Within a symmetry test for piezoelectricity, trigonal Na3Sb(AsF6)2F6 (P-3) is found to have a (e31,f²/ε)_max of 0.0 GPa, a hydrostatic piezoelectric strain constant of 0.0 pC/N, a highest piezoelectric charge constant in shear of 0.0 pC/N and a largest squared coupling factor of the thickness-shear mode of 0.0 %.